{"formula": "(010)-oriented intermetallic Sr3Mg2Au3Sn surface", "sg": "Amm2", "case": "13.5 Å thick", "xc": "HSE06", "work function Φ [eV]": 2.79}
{"formula": "BaCoO3", "sg": "Cmcm", "case": "(100) surface, 11.4 Å film", "xc": "vdW-DF-C09", "remark": "doubtful", "work function Φ [eV]": 3.72}
{"formula": "Ca2AlF8 (calcium aluminum fluoride)", "case": "thin film exposing the (100) face, about 13 Å thick, orientation given in the ordered crystal's axes, with magnesium in place of the outermost calcium", "xc": "SG4", "work function Φ [eV]": 8.37}
{"formula": "(10-10)-oriented intermetallic MgYTl surface", "sg": "P-62m", "case": "19.4 Å thick", "xc": "vdW-DF-C09", "work function Φ [eV]": 2.94}
{"formula": "TiCoSn", "sg": "P63/mmc", "case": "(10-10) surface, 11.4 Å film", "xc": "HSE06", "work function Φ [eV]": 4.80}
{"formula": "(101)-oriented intermetallic ScNi2Cu4 surface", "sg": "I4/mmm", "case": "7.4 Å thick", "xc": "HSE06", "work function Φ [eV]": 4.48}
{"formula": "(101)-oriented intermetallic MgLa2Cu2 surface", "sg": "P4/mbm", "case": "5.2 Å thick", "xc": "HSE06", "work function Φ [eV]": 2.64}
{"formula": "(001)-oriented zinc telluride surface", "sg": "Pmmn", "case": "8.6 Å thick", "xc": "r²SCAN", "work function Φ [eV]": 5.06, "measured": "ZnTe (F-43m): work function 5.43 eV"}
{"formula": "(101)-oriented intermetallic Ta4VMn5 surface", "sg": "P4/mmm", "case": "8.8 Å thick", "xc": "PBEsol", "work function Φ [eV]": 3.98}
{"formula": "(001)-oriented intermetallic Ti3Ni surface", "sg": "Cmcm", "case": "6.1 Å thick", "xc": "PBEsol", "work function Φ [eV]": 4.16}
{"formula": "NiAgCu4Al2", "sg": "R3m", "case": "(11-20) surface, 8.3 Å film", "xc": "r2SCAN+rVV10", "work function Φ [eV]": 4.86}
{"formula": "intermetallic RuCoCu", "case": "thin film exposing the (10-10) face, ≈9-Å-thick layer", "xc": "HISS", "remark": "doubtful", "work function Φ [eV]": 4.33}
{"formula": "(001)-oriented intermetallic Ta6RhPt5 surface", "sg": "Immm", "case": "11.8 Å thick", "xc": "SCAN+rVV10", "work function Φ [eV]": 4.70}
{"formula": "intermetallic Ti4MnIr", "case": "thin film exposing the (110) face, t ≈ 8 Å, outermost Ir atoms replaced with Pt", "xc": "HISS", "work function Φ [eV]": 4.27}
{"formula": "Pd2P", "sg": "Cmc21", "case": "(110) surface, 7.9 Å film", "xc": "r²SCAN", "remark": "doubtful: the cells may differ in a second way, such as a distortion that only some of them made, so their differences needn't come from the stated change", "work function Φ [eV]": 4.80}
{"formula": "LaSb", "sg": "P4/mmm", "case": "(110) surface, 14.6 Å film", "xc": "PBEsol", "remark": "doubtful", "work function Φ [eV]": 3.55}